Computed values

the reaction Ti(CH3CH(CH3)O)2(NH3)* → Ti(CH3CH(CH3)OH)(CH3CH(CH3)O)(NH2)* on N/Ti-terminated TiN(100) by rev-vdW-DF2 (remark: this method missed its lab check) => Ea from the adsorbed reactant 1.05 eV
amorphous InGaZnO4 (cooled at 270 K/ps), Ga atom (bonded to 4 O; 2.75 Å from the defect) at interstitial H (charge -1; as H on metal; nearest metals Zn at 1.7 Å, In at 1.9 Å, Zn at 2.6 Å, Ga at 2.8 Å and Ga at 3.0 Å) by LAK on r2SCAN geometries (remark: such values missed their lab check; a learned potential made the glass; usually not the lowest form at this charge) => ⁷¹Ga NMR quadrupolar coupling parameter C_Q 13.6 MHz
rearranged NH₂- and NH-terminated amorphous Si₃N₄ surface at an adsorbed HCl coverage of 6.9 nm⁻², surface unit cell of 1.16 nm² by RPBE//r2SCAN+rVV10 (remark: a rebuilt layer, which a real surface needn't reach; one patch of a glass that a learned potential made) => ΔV_vac relative to the unmodified surface, referenced to the bulk-like potential in the slab interior 0.78 eV
amorphous SiO₂ with 4.1 OH per 100 Å² of surface, reaction O-H* + RuCp2 → O-Ru(C5H5)* + CpH (RuCp2 = bis(cyclopentadienyl)ruthenium) at a full inhibitor layer of butylphosphonic acid (bound by BuPO3H2 + OH* → PC4H10O3* + H2O; 3.4 per nm²), less one molecule per cell,, 1.45 nm² supercell, gas pressure 10 Pa by transition-state theory on HSE06-D3(BJ)//r2SCAN+rVV10 (remark: not checked against measurements; an unconfirmed saddle; one patch of a glass that a learned potential made; the slab has a lower form; with estimated vibrations) => log10(k/s⁻¹) from the adsorbed state at 250 °C -12.7
Mg-doped anatase TiO₂ with 1 Mg on the Ti sublattice and 2 H at interstitial sites per 8 f.u., lowest in energy of the arrangements tried, cell shape and volume relaxed, space group P1, parent anatase cell axes with a ≤ b by r2SCAN+rVV10 (remark: this method missed its lab check) => frequency of the soft mode polarized along a 113 cm-1, soft-mode frequency along the b axis 110 cm-1, c-axis soft-mode frequency 248 cm-1, soft-mode fraction of the ionic dielectric constant along a 0.25, b-axis soft-mode contribution normalized to the b-axis ionic dielectric constant 0.27, soft-mode fraction of the ionic dielectric constant along c 0.14
Σ5 (110)/(7-10)[001] asymmetric tilt grain boundary in diamond-cubic Si by HSE06 hybrid DFT (remark: not checked against measurements) => grain-boundary energy, γGB 0.429 J m⁻²
amorphous InGaZnO_x (In/Ga/Zn molar ratio 3/1/2), O atom (neighbours Ga at 1.90 Å (which has 5 O), In at 2.04 Å (5 O), In at 2.20 Å (6 O)), quenched, defect-free, sample ID 2 by r2SCAN meta-GGA (remark: not checked against measurements; a learned potential made the glass) => O 1s binding energy shift without final-state effects, relative to the O average in the defect-free film -0.31 eV
SiBr on Si-terminated C54-TiSi₂(111) by rev-vdW-DF2 => minimum Si-Si bond length between adsorbate and surface 2.36 Å, shortest Si–Ti bond length between adsorbate and surface 2.57 Å, d(Si–Br) in the adsorbate 2.25 Å
a-Al₂O₃ with 7.2 F/nm², reaction Al(OCH3)2* + F* + CH3OH(g) → Al(OCH3)3* + HF(g) at a top Al atom (originally bonded to 2 O and 2 F), surface unit cell of 1.11 nm² by HSE06-D3(BJ)//r2SCAN+rVV10 (remark: not checked against measurements; a state may be metastable; one patch of a glass that a learned potential made; the surface is metastable, as it has a lower form) => reaction energy of ligand uptake 0.87 eV
ligand-exchange pathway from AlF₃ + SiH₂Cl₂ to AlClF₂ + SiH₂ClF in the gas phase by ωB97X-D3(BJ) => Al–F bond distance (reacting bond, first reactant) 1.64 Å, first-reactant Mayer bond order for the Al–F bond that undergoes reaction 1.15, Hirshfeld partial charge on the Al atom of the first reactant 0.86 e, bond distance d(Si–Cl) (reactant 2, reacting bond) 2.04 Å, Si-Cl Mayer BO (reacting bond, reactant 2) 1.18, Hirshfeld charge of the silicon atom in the second reactant 0.35 e
amorphous InGaZnO_x (In/Ga/Zn molar ratio 5/1/6), O atom (bonded to 4 Zn; 2.62 Å from the defect) at an O vacancy (charge 0; the missing O was bonded to 1 In, 1 Ga and 2 Zn; nearest metals Ga at 1.7 Å, In at 1.8 Å, Zn at 1.9 Å, Zn at 2.8 Å and Zn at 2.9 Å) by r2SCAN meta-GGA (remark: not checked against measurements; a learned potential made the glass; with the core hole its sign may differ) => O 1s binding energy shift without final-state effects, relative to the O average in the defect-free film 0.35 eV, defect-induced initial-state shift in the O 1s binding energy of the same atom 0.51 eV
CCCC_ad → 2 C2_ad on Mo(321) by RPBE//rev-vdW-DF2 => Ea from the adsorbed reactant 0.19 eV
unsupported (1̄11) nanosheet comprising 5 cationic layers of m-HfO₂ (P21/c), with 4 adsorbed HF per face in a 44 Å² surface unit cell by r2SCAN+rVV10 (remark: not checked against measurements) => average bond length of 3-fold coordinated surface O 2.09 Å, mean Bader charge qB of μ_3-O at the surface -1.29 e, average bond length of 4-fold coordinated surface O 2.17 Å, mean Bader charge qB of μ_4-O at the surface -1.33 e, ⟨dM–H₂O⟩ for 1-coordinate surface H₂O 2.29 Å, mean Bader charge of surface μ_1-H₂O 0.05 e
gaseous RhH2Cp by ωB97X-D3(BJ) => molecular dipole moment 2.39 D
As on Ga's site near the interface of Al2O3 on As-terminated In0.5Ga0.5As(001), 2.2 Å into the In0.5Ga0.5As from interface 2, the lower As-terminated (001) face of In0.5Ga0.5As against Al2O3, at a site bonded to 4 As by r2SCAN meta-GGA (remark: one site in one model; the same calculation in HSE06 missed its lab check) => Et − Ev (+1/0), In₀.₅Ga₀.₅As 0.10 eV
adsorbed CH₃CH₂CH₂CH on Rh(211) by rev-vdW-DF2 => Bader charge on the adsorbate (net) -0.16 e, change in work function due to adsorption of one adsorbate per 1.07 nm² -0.34 eV, highest-frequency harmonic mode of the adsorbate 3005 cm-1